We ran r²SCAN+U on BiCoRuO6 [P312] (at 300 K) (remark: metallic, and in good metals electrons carry most of the heat; the lattice part leaves out scattering by electrons, so may be too high) and found that its a-axis lattice thermal conductivity of a single 100 nm grain is 4.0 W/(m·K), its intragrain lattice thermal conductivity along b for a grain size of 100 nm is 4.0 W/(m·K) and its phonon thermal conductivity in the c direction inside one 100 nm grain is 3.2 W/(m·K).
We ran r²SCAN+U and HSE06 on HfWO4 [Cmmm] and found that its static relative permittivity is 21.8.
We ran r²SCAN with spin–orbit coupling on holes in the valence band of FH3KO3P [P2_1/c] (remark: The holes are so heavy that they may hop rather than move in bands, which the calculation assumes) and found that its thermoelectric power (TEP) at 900 K with doping of 1e+18 per cubic centimetre is 790 μV/K, its thermoelectric power (TEP) at 900 K with doping of 1e+19 per cubic centimetre is 592 μV/K, its thermoelectric power (TEP) at 900 K with doping of 1e+20 per cubic centimetre is 393 μV/K and its thermoelectric power (TEP) at 900 K with doping of 1e+21 per cubic centimetre is 189 μV/K.
When AgGaO4Zn2 [I-42m] is calculated with HSE06 with spin–orbit coupling, the Seebeck coefficient Sa of the undoped material at 900 K is -747 μV/K and the undoped thermopower at 900 K with ∇T along c is -842 μV/K.
We ran r²SCAN+rVV10 on HgMg2Se3 [Cc] and found that its nearest-neighbour Mg–Se distance is 2.56 Å and its nearest-neighbour Hg–Se distance is 2.66 Å.
We ran r²SCAN on Sr2BN2Cl [Pnma] and found that its dν/dP of the highest-wavenumber mode is 10.9 cm-1/GPa, its Gruneisen parameter of the highest phonon mode is 0.35, its smallest Gruneisen parameter of phonon modes at 50 cm-1 and above is -1.0 and its bulk modulus is 57 GPa.
When tetragonal AuBr3Cs perovskite is calculated with HSE, the clamped-ion dielectric permittivity ε(∞) is 8.84, the optical index n is 2.97, the optical anisotropy Δn is 1.387, the reflectance in the transparent region below the gap is 0.247 and the αe is 28.7 Å³ per formula unit.
We ran r²SCAN on BYNO [I4/m] (temp. 300 K) and found that its a-axis lattice thermal conductivity is 1.8 W/(m·K), its lattice contribution to the b-axis thermal conductivity is 1.8 W/(m·K) and its κL,c is 1.9 W/(m·K).
When SrAl4O7 [C2/c] is calculated with r²SCAN, the rms displacement of Sr along the a axis at 298 K is 0.095 Å, the RMS atomic displacement (Sr, b axis, 298 K) is 0.079 Å, the rms thermal displacement of Sr atoms parallel to c at 298 K is 0.084 Å, the rms displacement of Al along the a axis at 298 K is 0.072 Å, the RMS atomic displacement (Al, b axis, 298 K) is 0.069 Å and the rms thermal displacement of Al atoms parallel to c at 298 K is 0.067 Å.
We ran r²SCAN and r²SCAN+rVV10 on Bi2Cs2Pd [Cmcm] and found that its static relative permittivity is 13.6.
When n-type conduction in ordered Hf0.5Zr0.5Se0.5S2.5 [Pm] is calculated with r²SCAN with spin–orbit coupling (remark: The undoped crystal's own electrons and holes change the coefficient by 10 μV/K or more up to 10¹⁸ per cm³ at 900 K, and the second set's often at heavier doping and lower temperature too. Those values hang on the gap, and on giving electrons and holes the same relaxation time. r2SCAN usually makes a gap too narrow. HSE06 gives these bands a gap of 1.76 eV), the thermoelectric power (TEP) at 300 K with doping of 1e+18 per cubic centimetre is -566 μV/K, the thermoelectric power (TEP) at 300 K with doping of 1e+19 per cubic centimetre is -370 μV/K, the thermoelectric power (TEP) at 300 K with doping of 1e+20 per cubic centimetre is -187 μV/K and the thermoelectric power (TEP) at 300 K with doping of 1e+21 per cubic centimetre is -51 μV/K.
We ran r²SCAN on ordered ZnSiAs0.5P1.5 [C2] (temp. 600 K) and found that its force from third-order IFCs as % of that from second-order IFCs at classical thermal displacements is 22, its 4ph percentage of the scattering rate of heat-carrying modes is 11 and its percentage contribution of tunneling to thermal conductivity is 1.